compound	symmetry	theory	calculated lowest direct band-gap energy E_dir [eV]	observed
BiTeBr	P21/m	GW (G₀W₀@PBE)	2.105	BiTeBr (P3m1): smallest direct gap 0.5 eV (295 K, absorption edge)